DFT results

Crystal, System, Theory, Remark, EF − EV at p = 10×10¹³ cm⁻² [meV], EF − EV at p = 3×10¹³ cm⁻² [meV], EF − EV at p = 1×10¹³ cm⁻² [meV], Fermi level relative to the conduction band minimum at an electron density of 1×10¹³ cm⁻² [meV], Fermi level relative to the conduction band minimum at an electron density of 3×10¹³ cm⁻² [meV]
SnS-type monolayer of GeS in its polar form, "doped by two symmetric gates, carriers at 300 K, atoms held fixed", r2SCAN+rVV10, not checked against measurements; rough if the carriers fill a light pocket, -210, -67, -11, 9, 80
an α-In2Se3-type monolayer of Ga2Se3 in its polar form, "the polar form is taken with its fourfold metal below and sixfold above, doped by two symmetric gates, carriers at 300 K, atoms held fixed", GGA-PBEsol, not checked against measurements; rough if the carriers fill a light pocket, -67, -4, 34, 88, 145